{"compound": "ScF3", "space_group": "Pnma", "method": "DD-r2SCANH", "computed bandgap energy [eV]": 11.03}